{"formula": "hexagonal SiGe", "sg": "P6̄m2, No. 187", "case": "ε_[112̄0] = +1%, uniaxial", "experiment": "Si0.5Ge0.5 (alloy, amorphous): optical gap 1.45 eV (film, hydrogenated a-Si,Ge:H, about 50 at.% Ge, glow discharge, Tauc plot)", "xc": "revPBE", "calculated bandgap [eV]": 0.38}